Calculated properties

According to r2SCAN, CsPbBi [Cmc21] (no spin) has a mean atomic volume of 44.6 Å³/atom.